Formula; Space group; System; Functional; Remark; Result; lab value
Mg6Ir2Rh; P-3m1, trigonal; -; PET-OMAD-S (machine-learned potential); without LO-TO splitting; highest phonon wavenumber at q = 0 (without LO–TO splitting) 349 cm^-1; -
HfZr2GeO8; Cmm2; -; DFT-PBEsol; -; "lowest zone-center optical phonon frequency (negative if imaginary) 64.80 cm^-1; orientationally averaged electronic relative permittivity ε_r,∞ 5.002; static refractive index n(0) averaged over directions 2.236"; -
Ta4SiC; P2/m, monoclinic; -; r2SCAN+SOC; -; "density of electronic states g(E) within roughly 0.4 eV on either side of the Fermi level 0.366 states/eV per atom; energy of mixing ΔE_mix (reference states: Ta2C and Ta2Si, both in space group P-3m1) 178.4 meV atom⁻¹"; -
VMoSi4; C2/m, monoclinic; -; DFT (LDA); -; density of electronic states g(E) within roughly 0.4 eV on either side of the Fermi level 0.338 states/eV per atom; -
ZnRh2O4; Fd-3m; -; DD-RSH-CAM; -; calculated min. direct gap 3.879 eV; band gap = 2.2 eV (spinel, approximate)
MnCr2Se4; P-1, triclinic; (001) biaxial strain, ε = -3%; HISS; doubtful; average volume per atom 19.9 Å3/atom; -
Ba2GaSn; Amm2, orthorhombic; -; MS-PBEl; -; "density of electronic states g(E) within roughly 0.2 eV on either side of the Fermi level 0.738 states/eV per atom; mean carrier speed at the Fermi energy 2.171 10⁵ m/s"; -
CaAsH; P21/m, monoclinic; -; PBEsol0+SOC; without LO-TO splitting; highest phonon wavenumber at q = 0 (without LO–TO splitting) 1998 cm^-1; -
Y3O4Br; P4/mmm, tetragonal; -; DFT-HSE06; -; calculated min. direct gap 3.345 eV; -
TaRuCo; P63/mmc, hexagonal; uniaxial ε_[0001] = +3%, ε_⊥ = 0; DFT-HSE06; without LO-TO splitting; highest phonon wavenumber at q = 0 (without LO–TO splitting) 263 cm^-1; -
Al2B3N5; I-4m2, tetragonal; at 4 GPa; DD-PBE0; -; calculated band gap 4.25 eV; -
WRu2Ni; P4/mmm; -; PET-OMat-S (machine-learned potential); -; average volume per atom 13.6 Å3/atom; -
gamma′-gallium selenide; -; at 1 GPa; HSE06+D3; -; calculated min. direct gap 1.715 eV; GaSe (ε, P-6m2) at ambient pressure: smallest direct gap = 2.03 eV (single crystal, 300 K, from excitonic lineshape fit to absorption edge, E perpendicular to c, optical absorption)
Mg2Y3In; P-3m1, trigonal; -; PET-OMAD-S (machine-learned potential); -; "elastic stiffness c44 18.86 GPa; ν_H 0.307; polycrystalline longitudinal elastic wave velocity v_l 4.011 km s⁻¹; S-wave velocity of the polycrystalline material 2.115 km s⁻¹; θ_D^el 237.6 K"; -
Ge3C; R3m; -; PET-OMAD-S (machine-learned potential); -; average volume per atom 16.9 Å3/atom; -
luzonite-type InGa3P4; P-43m, cubic; -; GFN1-xTB (tight binding); without LO-TO splitting; highest phonon wavenumber at q = 0 (without LO–TO splitting) 338 cm^-1; -
CaTiF6; Fm-3m; -; DFT-PBEsol; -; "lowest zone-center optical phonon frequency (negative if imaginary) 19.74 cm^-1; orientationally averaged electronic relative permittivity ε_r,∞ 2.150; static refractive index n(0) averaged over directions 1.466; linear birefringence (e-ray index minus o-ray index) 0.000"; -
wurtzite-kesterite silver zinc tin sulfide; -; (001) biaxial strain, ε = -0.75%; DFT-PBEsol; -; average volume per atom 22.1 Å3/atom; -
cadmium orthosilicate (Cd2SiO4); I-42d, tetragonal; -; DFT-PBEsol; without LO-TO splitting; highest phonon wavenumber at q = 0 (without LO–TO splitting) 890 cm^-1; -
Rb2NbMnF6; Fm-3m, cubic; -; DFT-HSE06; without LO-TO splitting; highest phonon wavenumber at q = 0 (without LO–TO splitting) 503 cm^-1; -
cobalt carbodiimide (CoCN2); P63/mmc, hexagonal; (0001) biaxial strain, ε = -3%; DFT-PBEsol; -; lowest zone-center optical phonon frequency (negative if imaginary) 89.64 cm^-1; -
TaTi5C3N3; P4mm, tetragonal; -; PET-MAD-S 1.6 (machine-learned potential); without LO-TO splitting; highest phonon wavenumber at q = 0 (without LO–TO splitting) 624 cm^-1; -
VNb3C2N2; P3m1, trigonal; -; DFT-HSE06; -; density of electronic states g(E) within roughly 0.2 eV on either side of the Fermi level 0.439 states/eV per atom; -
TiV3C2; P3m1, trigonal; constrained to the TiTa3C2 lattice; mBEEF; -; magnetization M 0.18 μ_B/atom; -